compound	space group	functional	volume [Å³/atom]
monoclinic MoCuTe2S6	Pm	r²SCAN+rVV10	24.4
tetragonal AuWTiHf	P4/nmm	r²SCAN	17.4
BiGaO2	P-1	r²SCAN+rVV10	16.1
tetragonal IrHfPtO6	P42nm	r²SCAN	11.4
orthorhombic ZnCoZr3	Cmcm	r²SCAN	18.6
orthorhombic Ru2CaSe5	Pmmn	r²SCAN	21.9
tetragonal Al5Be20Co4V	I-4	r²SCAN	9.0
tetragonal AgNaSe	P4/nmm	r²SCAN	21.7
triclinic TiPdS2	P-1	r²SCAN+rVV10	16.8
trigonal AgMg3Sb3	P3m1	r²SCAN+rVV10	25.4
monoclinic Ta2CoO7	C2/m	HSE06+D3	12.4
monoclinic FeZnO2	Cm	r²SCAN+U	12.1
orthorhombic MnCuSbO4F2	Pna21	r²SCAN+U	11.1
Pd4Zn3	R-3	r²SCAN	14.1
triclinic TaSnGaO6	P-1	r²SCAN+rVV10	10.9
orthorhombic LiFe2O5B	Pbam	r²SCAN+U	9.4
monoclinic MgYLaO4	P21/c	r²SCAN	14.1
monoclinic NbAuSe4	C2/m	r²SCAN+rVV10	21.8
rhombohedral Ni2Y2S5	R32	r²SCAN+rVV10	21.4
monoclinic Bi2Be3P4	P21/m	r²SCAN+rVV10	19.1
rhombohedral TiC6	R-3m	r²SCAN	8.6
orthorhombic Ac2RaO4	Cmcm	HSE06	20.4
SiSe	C2/m	r²SCAN+rVV10	26.3
rhombohedral LuEr2C2	R-3m	r²SCAN	19.9